RhC6N6H3 (P-31m): theory against experiment

Lattice constant a: calculated: HSE06 hybrid DFT 6.714 Å | measured: 6.56 Å (trigonal)
Lattice constant c: calculated: HSE06 hybrid DFT 5.661 Å | measured: 5.89 Å (trigonal)